Computed values

Q: What does r2SCAN meta-GGA give for an Se-for-N substitution at an N dangling-bond site back-bonded to two Si, near the Si$_2$N$_2$O/Si(001) interface (depth in a-Si$_2$N$_2$O = 0.4 Å, relative to interface 1) (remark: one site in one model; the defect moves or rebonds away from this site; not checked against measurements)?
A: The passivation reaction energy (negative if exothermic) exchanging atoms with trigonal Se and N2 molecules (Fermi level at mid-gap of Si) is 1.52 eV.